[a learned potential, on a structure that the potential relaxed and DFT didn't] monoclinic Cl4 Ga2 Hg3 S2 [C2/m, monoclinic]: volume of the MLFF-optimized structure without DFT optimization = 25.23 Å3/atom, MLIP formation energy (MLIP-relaxed structure, no DFT relaxation) = -0.881 eV atom⁻¹, energy relative to competing phases from a machine-learning potential, on a geometry optimized with the potential but not with DFT = -15 meV atom⁻¹
[a learned potential, on a structure that the potential relaxed and DFT didn't] rhombohedral ordered Rb0.75Li0.25Cl [R-3c, rhombohedral]: volume of the MLFF-optimized structure without DFT optimization = 30.75 Å3/atom, MLIP formation energy (MLIP-relaxed structure, no DFT relaxation) = -2.202 eV atom⁻¹, energy relative to competing phases from a machine-learning potential, on a geometry optimized with the potential but not with DFT = 22 meV atom⁻¹